DFT results

formula; space group; case; method; remark; result
hexagonal aluminum nitride; No. 186; cleavage fracture on (10-14) planes, wurtzite structure, cut between atomic planes 0.38 Å apart, with Al outermost on both sides; DFT-r2SCAN; -; "largest magnetic moment on any atom after rigid separation by 1.9 Å 0.37 Bohr magnetons; largest magnetic moment on any atom after rigid separation by 2.6 Å 0.48 Bohr magnetons; largest magnetic moment on any atom after rigid separation by 3.6 Å 0.56 Bohr magnetons"
cubic molybdenum; No. 229; cleavage along a (100) plane doped with Ga at Mo sites, 2.52 Ga per nm² or 1 per 4 primitive cells of the plane, neutral cell, cut between atomic planes 1.58 Å apart; DFT-r2SCAN; r2SCAN probably overstates the clean faces' magnetism; "largest magnetic moment on any atom after rigid separation by 2.2 Å 0.56 Bohr magnetons; largest magnetic moment on any atom after complete rigid separation 0.94 Bohr magnetons"
hexagonal niobium disilicide; No. 180; freestanding 0.87-nm-diameter nanowire oriented along the [0001] direction, 27 atoms per repeat, as Nb9Si18; RPBE on rescaled r²SCAN geometries; "partly reconstructed from the ideal cut; functionals differ widely on its moments"; highest atom-resolved magnetic moment 0.00 Bohr magnetons
cubic hafnium nitride; No. 225; suspended (111)-oriented film, 0.39 nm in thickness,, 3 atomic layers, both faces Hf-terminated; DFT-r2SCAN; magnetic here, unlike the bulk, perhaps spuriously; "highest atom-resolved magnetic moment 0.26 Bohr magnetons; minimum atomic magnetic moment m_min (negative when opposite to the largest moment) 0.01 Bohr magnetons; sum of local magnetic moments per 3-atom cell 0.53 Bohr magnetons"
cubic nickel; No. 225; suspended (111)-oriented film, 0.8 nm in thickness,, 4 atomic layers; r²SCAN on rescaled PBEsol geometries; -; "highest atom-resolved magnetic moment 0.82 Bohr magnetons; minimum atomic magnetic moment m_min (negative when opposite to the largest moment) 0.78 Bohr magnetons; sum of local magnetic moments per 4-atom cell 3.20 Bohr magnetons"
TaSi2; P6222; free-standing 1.07 nm diameter [2-1-10] nanowire, 30 atoms per repeat, as Ta10Si20; RPBE on rescaled r²SCAN geometries; "partly reconstructed from the ideal cut; functionals differ widely on its moments"; "highest atom-resolved magnetic moment 0.16 Bohr magnetons; minimum atomic magnetic moment m_min (negative when opposite to the largest moment) 0.00 Bohr magnetons; sum of local magnetic moments per 30-atom cell 0.41 Bohr magnetons"
Ta2N; P-3m1; free-standing 0.44 nm diameter [10-10] nanowire, 6 atoms per repeat, as Ta4N2; RPBE on rescaled r²SCAN geometries; "functionals differ widely on its moments; another spin state competes"; "highest atom-resolved magnetic moment 0.19 Bohr magnetons; minimum atomic magnetic moment m_min (negative when opposite to the largest moment) 0.04 Bohr magnetons; sum of local magnetic moments per 6-atom cell 0.84 Bohr magnetons"
cubic titanium nitride; No. 225; cleavage along a (100) plane doped with V at Ti sites, 2.79 V per nm² or 1 per 4 primitive cells of the plane, neutral cell, cut between atomic planes 2.12 Å apart, with Ti and N outermost on both sides; DFT-r2SCAN; -; "largest magnetic moment on any atom after rigid separation by 2.2 Å 1.66 Bohr magnetons; largest magnetic moment on any atom after complete rigid separation 1.67 Bohr magnetons"
tetragonal titanium trialuminide; No. 139; suspended (112)-oriented film, 1.83 nm in thickness,, D022 structure, 8 atomic layers; PBEsol on rescaled r²SCAN geometries; functionals differ widely on its moments; highest atom-resolved magnetic moment 0.00 Bohr magnetons